Computed values

La5Ru3Al2 (I213), dilute Mn solute / r²SCAN (remark: it replaces Al) / heat of solution at saturation: 0.16 eV / change of volume: 0.2 Å³ per solute atom / solute moment: 4.1 μB
SrB<sub>4</sub>O<sub>7</sub>(010) (Pmn2<sub>1</sub>, orthorhombic), terminated by 2 O over 2 B and SrO / r²SCAN / outer atoms move out from slab middle (O): -0.10 Å
magnesium cadmium oxide MgCdO<sub>2</sub> (R-3m, rhombohedral), O-site F / r2SCAN with HSE06 band edges / transition level above valence band (+1/0): 2.92 eV / transition level below conduction band (+1/0): 0.02 eV
2H-WSe<sub>2</sub> (P6<sub>3</sub>/mmc, hexagonal), tungsten divacancy / HSE (remark: the host may rearrange around v_W–v_W(-1)) / binding energy (positive if they attract) (v_W(-1) + v_W(0) → v_W–v_W(-1)): 2.46 eV
barium magnesium nickel fluoride BaMgNiF<sub>6</sub> (P-31c, trigonal), (10-11) surface, terminated by F over Ba, from the bulk band edges / HSE / electron affinity: 0.89 eV
BaRh<sub>2</sub>Ge<sub>4</sub>S<sub>6</sub>(001) (Pbca, orthorhombic), terminated by GeS over Ge, from the bulk band edges / HSE / electron affinity: 3.54 eV
manganese niobium selenide MnNb<sub>3</sub>Se<sub>6</sub> (P6<sub>3</sub>22, hexagonal) / r²SCAN / nearest neighbours (Nb–Se): 2.60 Å / nearest neighbours (Mn–Se): 2.63 Å
Y<sub>3</sub>O<sub>4</sub>Br (Cmcm, orthorhombic), O-site Cl, 4c position, (x, y, z) = (0, 0.57, 0.25) / HSE (remark: further charges may be stable) / transition level above valence band (+1/0): 5.01 eV / transition level below conduction band (+1/0): 0.76 eV / transition level above valence band (0/-1): 5.35 eV / transition level below conduction band (0/-1): 0.42 eV
Hf<sub>2</sub>ON<sub>2</sub> (P1, triclinic), O monovacancy, at (0.52, 0.99, 0.7), Wyckoff 1a / HSE (remark: further charges may be stable) / transition level above valence band (+2/+1): 1.80 eV / transition level below conduction band (+2/+1): 1.36 eV / transition level above valence band (+1/0): 2.20 eV / transition level below conduction band (+1/0): 0.97 eV
sodium platinum carbide Na<sub>2</sub>PtC<sub>2</sub> (P-3m1, trigonal), (10-10) surface, terminated by Na over PtC<sub>2</sub> / r²SCAN / tensile surface stress averaged over directions: 0.4 N/m
strontium tin sulfide Sr<sub>3</sub>SnS<sub>4</sub> (I4/mmm, tetragonal), (101) surface, terminated by half a plane of SnS over SrS, from the bulk band edges / r2SCAN+rVV10 / ionization energy: 4.30 eV
Sb<sub>2</sub>TeS<sub>5</sub> (Cmcm, orthorhombic) / HSE / computed layer band gap: 1.18 eV